DFT results

Calculations on a top Cu atom (originally bonded to 3 Cl) carrying 1 CH3COO (the surface has 1 Cl fewer) on (110) CuCl (simulation cell with a 1.60 nm² cross-section parallel to the surface) with r2SCAN+rVV10 (remark: the whole slab distorted, so it may not be the real surface) yield a Bader charge of the Cu atom of 0.65 e, a total Bader charge of the ligands of -0.67 e, an outward displacement of the Cu atom of -0.21 Å, a length of the Cu atom's shortest bond to the surface of 2.22 Å and a number of the Cu atom's remaining bonds to the surface of 2. With DFT-r2SCAN, we obtain for an interstitial copper atom in alpha-TeO₂ a Bader charge of the Cu atom (defect charge +3) of 1.13 e, a Bader charge of the Cu atom (defect charge +2) of 1.08 e, a Bader charge of the Cu atom (defect charge +1) of 0.76 e and a Bader charge of the Cu atom (defect charge -1) of 0.57 e. Calculations on a top Cu atom (originally bonded to 4 Cl) carrying 2 H (the surface has 2 Cl fewer) on (001) CuCl₂ (simulation cell with a 1.67 nm² cross-section parallel to the surface) with r2SCAN+rVV10 (remark: a lower magnetic state may exist; a state may be metastable; an electron also moves, which the equation doesn't show; electrons also move or pair; includes a rearrangement of the surface) yield a Bader charge of the Cu atom of 0.75 e, a total Bader charge of the ligands of -0.32 e, an outward displacement of the Cu atom of -0.07 Å, a length of the Cu atom's shortest bond to the surface of 2.32 Å and a number of the Cu atom's remaining bonds to the surface of 2. Calculations on copper substituting for aluminum in indium aluminum arsenide In₃AlAs₄ [P-43m] (chemically ordered alloy) with r2SCAN+rVV10 (remark: this charge state isn't settled) yield a Bader charge of the Cu atom (defect charge 0) of 0.31 e. With DFT-r2SCAN, we obtain for copper substituting for carbon in beta-SiC (remark: this charge state isn't settled) a Bader charge of the Cu atom (defect charge +1) of -1.26 e and a Bader charge of the Cu atom (defect charge 0) of -1.52 e. With DFT-r2SCAN, we obtain for interstitial Cu in cubic Y2O3 [Ia-3] (remark: the guest may have taken a host atom's site; this charge state isn't settled) a Bader charge of the Cu atom (defect charge -2) of -0.50 e. With DFT-r2SCAN, we obtain for an interstitial copper atom in dysprosium oxide Dy₂O₃ [Ia-3] (remark: this charge state isn't settled) a Bader charge of the Cu atom (defect charge +3) of 1.15 e, a Bader charge of the Cu atom (defect charge +2) of 0.96 e, a Bader charge of the Cu atom (defect charge +1) of 0.55 e, a Bader charge of the Cu atom (defect charge -1) of -0.44 e and a Bader charge of the Cu atom (defect charge -2) of -0.80 e. Calculations on copper substituting for titanium in cubic SrTiO₃ with DFT-r2SCAN (remark: this charge state isn't settled) yield a Bader charge of the Cu atom (defect charge +1) of 1.56 e. Calculations on a top Cu atom (originally bonded to 1 O) carrying 1 CH3COO (the surface has 1 H on its O atoms) on bare Cu₂O(111) surface (simulation cell with a 1.24 nm² cross-section parallel to the surface) with r2SCAN+rVV10 (remark: a state may be metastable; another spin state is close in energy; its electronic state is in doubt) yield a Bader charge of the Cu atom of 0.59 e, a total Bader charge of the ligands of -0.65 e, an outward displacement of the Cu atom of 0.18 Å, a length of the Cu atom's shortest bond to the surface of 1.85 Å and a number of the Cu atom's remaining bonds to the surface of 1. Calculations on copper substituting for gallium in GaSb-I with r2SCAN+rVV10 yield a Bader charge of the Cu atom (defect charge 0) of -0.04 e, a Bader charge of the Cu atom (defect charge -1) of -0.04 e and a Bader charge of the Cu atom (defect charge -2) of -0.06 e. With r2SCAN+rVV10, we obtain for a top Cu atom (originally bonded to 3 O) carrying 1 HCOO (the surface has 1 H on its O atoms) on bare CuO(111) surface (simulation cell with a 1.39 nm² cross-section parallel to the surface) (remark: r2SCAN+rVV10 distorts this crystal's cell) a Bader charge of the Cu atom of 1.11 e, a total Bader charge of the ligands of -0.65 e, an outward displacement of the Cu atom of 0.14 Å, a length of the Cu atom's shortest bond to the surface of 1.92 Å and a number of the Cu atom's remaining bonds to the surface of 3. With DFT-r2SCAN, we obtain for an interstitial copper atom in zircon-type ZrSiO₄ a Bader charge of the Cu atom (defect charge +3) of 1.37 e, a Bader charge of the Cu atom (defect charge +2) of 1.14 e, a Bader charge of the Cu atom (defect charge +1) of 0.70 e and a Bader charge of the Cu atom (defect charge -1) of -0.02 e. With DFT-r2SCAN, we obtain for copper substituting for lead in tetragonal perovskite PbTiO₃ a Bader charge of the Cu atom (defect charge +1) of 1.27 e, a Bader charge of the Cu atom (defect charge 0) of 1.12 e and a Bader charge of the Cu atom (defect charge -1) of 0.75 e. Calculations on an interstitial copper atom in rutile (TiO₂) with DFT-r2SCAN yield a Bader charge of the Cu atom (defect charge +2) of 1.17 e and a Bader charge of the Cu atom (defect charge +1) of 0.84 e. With DFT-r2SCAN, we obtain for a substitutional copper dopant in C [Fd-3m] (remark: this charge state isn't settled) a Bader charge of the Cu atom (defect charge +1) of 0.69 e. With r2SCAN+rVV10, we obtain for interstitial Cu in trigonal Te [P3121] a Bader charge of the Cu atom (defect charge +1) of 0.25 e. With DFT-r2SCAN, we obtain for interstitial Cu in zinc-blende GeSi [F-43m] a Bader charge of the Cu atom (defect charge +1) of 0.22 e and a Bader charge of the Cu atom (defect charge 0) of 0.03 e. With r2SCAN+rVV10, we obtain for an interstitial copper atom in alpha-As₂Se₃ a Bader charge of the Cu atom (defect charge +1) of 0.41 e and a Bader charge of the Cu atom (defect charge -1) of 0.33 e. Calculations on interstitial Cu in zinc-blende AlP [F-43m] with DFT-r2SCAN yield a Bader charge of the Cu atom (defect charge +1) of 0.26 e. Calculations on an interstitial copper atom in ferroelectric LiNbO₃ with DFT-r2SCAN (remark: the guest may have taken a host atom's site) yield a Bader charge of the Cu atom (defect charge +4) of 1.52 e, a Bader charge of the Cu atom (defect charge +3) of 1.48 e, a Bader charge of the Cu atom (defect charge +2) of 1.26 e and a Bader charge of the Cu atom (defect charge +1) of 0.85 e. Calculations on interstitial Cu in HfZrO4 [Cmmm] with DFT-r2SCAN yield a Bader charge of the Cu atom (defect charge +2) of 1.10 e and a Bader charge of the Cu atom (defect charge +1) of 0.67 e. With r2SCAN+rVV10, we obtain for copper substituting for germanium in alpha-GeTe a Bader charge of the Cu atom (defect charge -1) of 0.20 e. Calculations on the added Cu atom (originally bonded to 3 Cu) carrying 2 Cl and 1 PMe3 on adatom-bearing Cu(111) (simulation cell with a 1.37 nm² cross-section parallel to the surface) with r2SCAN+rVV10 (remark: a ligand lies nearer to the terrace than to the adatom; a state may be metastable) yield a Bader charge of the Cu atom of 0.33 e, a total Bader charge of the ligands of -0.91 e, an outward displacement of the Cu atom of 0.11 Å, a length of the Cu atom's shortest bond to the surface of 2.43 Å and a number of the Cu atom's remaining bonds to the surface of 3.